{"formula": "cubic Y2O3", "sg": "Ia-3", "case": "Sb on Y's site, on the Y site with 6 O neighbours at a mean 2.28 Å, net spin 0 μB at charge 0 and 1 μB at charge -1, in a metastable form at charge -1", "xc": "HSE", "remark": "one charge is never the lowest (negative U)", "mass-weighted displacement ΔQ between charge states 0 and -1 [amu^½ Å]": 6.11, "largest atom displacement on changing charge state, 0/-1 [Å]": 0.49}
{"formula": "beta-Si3N4", "case": "pair made of a C substitutional on Si and a Ge substitutional on Si (CSi–GeSi), overall spin moment 0 μB when the defect charge is 0, 1 μB when it is -1, metastable arrangement when it is 0", "xc": "HSE", "mass-weighted displacement ΔQ between charge states 0 and -1 [amu^½ Å]": 3.42, "largest atom displacement on changing charge state, 0/-1 [Å]": 0.51}
{"formula": "AlN", "case": "Ti substitutional on Al (TiAl), total spin moment of 0 μB in the +1 charge state and 1 μB in the 0 charge state", "xc": "r²SCAN", "mass-weighted displacement ΔQ between charge states +1 and 0 [amu^½ Å]": 1.03, "largest atom displacement on changing charge state, +1/0 [Å]": 0.09}
{"formula": "anatase TiO2", "case": "Co substitutional on Ti (CoTi), total spin moment of 2 μB in the +1 charge state and 1 μB in the 0 charge state", "xc": "HSE", "remark": "the same atoms are lower as another defect", "mass-weighted displacement ΔQ between charge states +1 and 0 [amu^½ Å]": 2.60, "largest atom displacement on changing charge state, +1/0 [Å]": 0.28}
{"formula": "GaAs", "case": "Rh interstitial (Rh_i), total spin moment of 2 μB in the +1 charge state and 1 μB in the 0 charge state", "xc": "DD-r2SCAN", "mass-weighted displacement ΔQ between charge states +1 and 0 [amu^½ Å]": 4.06, "largest atom displacement on changing charge state, +1/0 [Å]": 0.23}
{"formula": "α-Al2O3", "case": "Ge substitutional on Al (GeAl), total spin moment of 0 μB in the +1 charge state and 1 μB in the 0 charge state", "xc": "r²SCAN", "remark": "one charge is never the lowest (negative U)", "mass-weighted displacement ΔQ between charge states +1 and 0 [amu^½ Å]": 1.90, "largest atom displacement on changing charge state, +1/0 [Å]": 0.18}
{"formula": "wurtzite ZnO", "sg": "P63mc", "case": "Ag on Zn's site next to a vacancy of Zn, net spin 1 μB at charge 0 and 0 μB at charge -1", "xc": "DD-r2SCAN", "mass-weighted displacement ΔQ between charge states 0 and -1 [amu^½ Å]": 2.50, "largest atom displacement on changing charge state, 0/-1 [Å]": 0.14}
{"formula": "O vacancy near the Al2O3/Ga-terminated GaAs(001) interface", "case": "4.7 Å into the amorphous Al2O3 from interface 2, the lower cation-terminated (001) face of GaAs against Al2O3, at a site bonded to 4 Al", "xc": "HSE", "remark": "one site in one model; a metastable level; this method missed its lab check; includes rebonding", "mass-weighted displacement ΔQ between charge states +1 and 0 [amu^½ Å]": 10.1}
{"formula": "3C-SiC", "sg": "F-43m", "case": "O on C's site, net spin 0 μB at charge +2 and 1 μB at charge +1", "xc": "HISS", "mass-weighted displacement ΔQ between charge states +2 and +1 [amu^½ Å]": 0.21, "largest atom displacement on changing charge state, +2/+1 [Å]": 0.01}
{"formula": "GaN", "case": "pair made of a Mg substitutional on Ga and a Ga monovacancy (MgGa–VGa), total spin moment of 2 μB in the +2 charge state and 1 μB in the +1 charge state", "xc": "HISS", "remark": "the same atoms are lower as another defect", "mass-weighted displacement ΔQ between charge states +2 and +1 [amu^½ Å]": 1.99, "largest atom displacement on changing charge state, +2/+1 [Å]": 0.18}
{"formula": "wurtzite BeO", "sg": "P63mc", "case": "vacancy of Be, net spin 1 μB at charge -1 and 0 μB at charge -2", "xc": "DD-r2SCAN", "mass-weighted displacement ΔQ between charge states -1 and -2 [amu^½ Å]": 0.94, "largest atom displacement on changing charge state, -1/-2 [Å]": 0.14}
{"formula": "MgO", "case": "Zr substitutional on Mg (ZrMg), total spin moment of 0 μB in the +2 charge state and 1 μB in the +1 charge state", "xc": "r²SCAN", "mass-weighted displacement ΔQ between charge states +2 and +1 [amu^½ Å]": 1.09, "largest atom displacement on changing charge state, +2/+1 [Å]": 0.10}
{"formula": "bixbyite In2O3", "sg": "Ia-3", "case": "Mg on In's site, on the In site with 6 O neighbours at a mean 2.19 Å, net spin 1 μB at charge 0 and 0 μB at charge -1, in a metastable form at charge -1", "xc": "r²SCAN", "remark": "the same atoms are lower as another defect", "mass-weighted displacement ΔQ between charge states 0 and -1 [amu^½ Å]": 1.99, "largest atom displacement on changing charge state, 0/-1 [Å]": 0.17}
{"formula": "ZnSe", "case": "Sn substitutional on Zn (SnZn), total spin moment of 0 μB in the +2 charge state and 1 μB in the +1 charge state", "xc": "DD-r2SCAN", "mass-weighted displacement ΔQ between charge states +2 and +1 [amu^½ Å]": 3.08, "largest atom displacement on changing charge state, +2/+1 [Å]": 0.14}
{"formula": "cubic diamond (C)", "case": "pair made of a substitutional B impurity and a vacancy (BC–VC), total spin moment of 1 μB in the 0 charge state and 2 μB in the -1 charge state", "xc": "DD-r2SCAN", "mass-weighted displacement ΔQ between charge states 0 and -1 [amu^½ Å]": 0.56, "largest atom displacement on changing charge state, 0/-1 [Å]": 0.13}
{"formula": "InGaZnO4", "sg": "P2/m", "case": "pair made of a N substitutional on O and a Sn substitutional on In (NO–SnIn), ordered-cation model, In site coordinated by 6 O at 2.19 Å on average and O site by 3 In and 1 Zn at 2.12 Å on average, total magnetization 2 μB (q = +2) and 1 μB (q = +1), q = +1 in a metastable geometry", "xc": "r²SCAN", "remark": "one charge is never the lowest (negative U); the pair isn't bound at some charges; one charge would lose its carrier to a band", "mass-weighted displacement ΔQ between charge states +2 and +1 [amu^½ Å]": 2.06, "largest atom displacement on changing charge state, +2/+1 [Å]": 0.10}
{"formula": "an O vacancy near the interface of amorphous Al2O3 on ZnO(11-20)", "case": "4.2 Å into the amorphous Al2O3 from interface 1, at a site bonded to 3 Al", "xc": "HSE", "remark": "one site in one model; one charge is only metastable; a lower structure may be missing; this method missed its lab check; includes rebonding", "mass-weighted displacement ΔQ between charge states +2 and 0 [amu^½ Å]": 9.9}
{"formula": "m-HfO2", "case": "pair made of an Al substitutional on Hf and an O monovacancy (AlHf–VO), at the O site with 3 Hf neighbors (average distance 2.08 Å), spin moment 1 μB in the 0 charge state and 0 μB in the -1 charge state, with the -1 charge state in a metastable structure", "xc": "DD-r2SCAN", "mass-weighted displacement ΔQ between charge states 0 and -1 [amu^½ Å]": 3.07, "largest atom displacement on changing charge state, 0/-1 [Å]": 0.17}
{"formula": "interstitial oxygen near the interface between amorphous Hf0.5Zr0.5O2 and the underlying amorphous SiO2", "case": "host a-Hf0.5Zr0.5O2, depth from interface 2: 5.8 Å, bonded neighbors: 2 O at q = +2, 1 Hf and 2 Zr at q = -2", "xc": "HSE", "remark": "one site in one model; its depth differs with its charge; this method missed its lab check; includes rebonding", "mass-weighted displacement ΔQ between charge states +2 and 0 [amu^½ Å]": 21.7}
{"formula": "HfZrO4", "sg": "Pc", "case": "Sb substitutional on Hf (SbHf), overall spin moment 0 μB when the defect charge is -3, 1 μB when it is -4, metastable arrangement when it is -4", "xc": "DD-r2SCAN", "remark": "one charge is never the lowest (negative U); the same atoms are lower as another defect", "mass-weighted displacement ΔQ between charge states -3 and -4 [amu^½ Å]": 4.23, "largest atom displacement on changing charge state, -3/-4 [Å]": 0.27}
{"formula": "rutile GeO2", "case": "Au substitutional on Ge (AuGe), overall spin moment 0 μB when the defect charge is +1, 1 μB when it is 0, metastable arrangement when it is 0", "xc": "HSE", "mass-weighted displacement ΔQ between charge states +1 and 0 [amu^½ Å]": 1.39, "largest atom displacement on changing charge state, +1/0 [Å]": 0.15}
{"formula": "O vacancy near the interface of nitrided SiO2 on 4H-SiC(11-20)", "case": "4.6 Å from interface 1 in a-SiO2, coordinated by 2 Si", "xc": "HSE", "remark": "one site in one model; a metastable level; this method missed its lab check; includes rebonding", "mass-weighted displacement ΔQ between charge states +2 and +1 [amu^½ Å]": 11.4}
{"formula": "zinc-blende SiGe", "sg": "F-43m", "case": "Cu interstitial (Cu_i), ordered compound, not a random alloy, M_tot(q = +1) = 0 μB, M_tot(q = 0) = 1 μB", "xc": "HISS", "mass-weighted displacement ΔQ between charge states +1 and 0 [amu^½ Å]": 0.36, "largest atom displacement on changing charge state, +1/0 [Å]": 0.02}
{"formula": "vacant O site near the boundary between non-crystalline HfO2 and non-crystalline Al2O3", "case": "4.1 Å from interface 1 in a-Al2O3, coordinated by 3 Al", "xc": "HSE", "remark": "one site in one model; a nearby site is lower; a lower state of another sort isn't counted; a lower structure may be missing; this method missed its lab check; includes rebonding", "mass-weighted displacement ΔQ between charge states +2 and 0 [amu^½ Å]": 19.9}
{"formula": "ZrSiO4", "sg": "I41/amd", "case": "vacancy of Zr, net spin 1 μB at charge -1 and 0 μB at charge -2", "xc": "DD-r2SCAN", "remark": "one charge is never the lowest (negative U)", "mass-weighted displacement ΔQ between charge states -1 and -2 [amu^½ Å]": 2.21, "largest atom displacement on changing charge state, -1/-2 [Å]": 0.19}
{"formula": "beta-Ga2O3", "sg": "C2/m", "case": "N on O's site next to a vacancy of O, on the O site with 4 Ga neighbours at a mean 2.01 Å and the O site with 4 Ga neighbours at a mean 2.01 Å, net spin 1 μB at charge +2 and 0 μB at charge +1, in a metastable form at charge +2", "xc": "HISS", "mass-weighted displacement ΔQ between charge states +2 and +1 [amu^½ Å]": 3.40, "largest atom displacement on changing charge state, +2/+1 [Å]": 0.31}
{"formula": "zinc-blende AlAs", "sg": "F-43m", "case": "vacancy of Al, net spin 2 μB at charge +1 and 3 μB at charge 0, in a metastable form at charge +1", "xc": "DD-r2SCAN", "remark": "the same atoms are lower as another defect; may be a broken-symmetry spin state; the spin is unsure", "mass-weighted displacement ΔQ between charge states +1 and 0 [amu^½ Å]": 3.53, "largest atom displacement on changing charge state, +1/0 [Å]": 0.20}
{"formula": "Ge", "case": "pair made of a vacancy and a Li interstitial (V_Ge–Li_i), total spin moment of 2 μB in the -1 charge state and 1 μB in the -2 charge state", "xc": "HISS", "remark": "the spin is unsure", "mass-weighted displacement ΔQ between charge states -1 and -2 [amu^½ Å]": 3.39, "largest atom displacement on changing charge state, -1/-2 [Å]": 0.31}
{"formula": "cubic BAs", "case": "vanadium substitutional on B, overall spin moment 2 μB when the defect charge is 0, 3 μB when it is -1, metastable arrangement when it is -1", "xc": "r²SCAN", "remark": "one charge would lose its carrier to a band", "mass-weighted displacement ΔQ between charge states 0 and -1 [amu^½ Å]": 3.00, "largest atom displacement on changing charge state, 0/-1 [Å]": 0.24}
{"formula": "H_i near the a-Al2O3/bixbyite In2O3(001) interface", "case": "z = 1.2 Å into a-Al2O3 (z = 0 at interface 1), nearest bonded atoms 1 O at q = +1 and 2 In at q = -1", "xc": "HSE", "remark": "one site in one model; one charge is only metastable; its depth differs with its charge; this method missed its lab check; includes rebonding", "mass-weighted displacement ΔQ between charge states +1 and -1 [amu^½ Å]": 14.0}
{"formula": "a Si vacancy near the interface of HfO2/SiO2 on Si(110)", "case": "0.6 Å into the Si from interface 4, the lower (110) face of Si against SiO2, at a site bonded to 1 O + 3 Si", "xc": "HSE", "remark": "one site in one model; one charge is only metastable; the defect moves or rebonds away from this site; includes a wider rearrangement of the stack; not converged with the cell's size; this method missed its lab check; includes rebonding", "mass-weighted displacement ΔQ between charge states +2 and 0 [amu^½ Å]": 21.9}
{"formula": "rutile SnO2", "sg": "P4_2/mnm", "case": "S substitutional on O (SO), total spin moment of 1 μB in the +1 charge state and 0 μB in the 0 charge state", "xc": "r²SCAN", "remark": "one charge is never the lowest (negative U)", "mass-weighted displacement ΔQ between charge states +1 and 0 [amu^½ Å]": 3.14, "largest atom displacement on changing charge state, +1/0 [Å]": 0.36}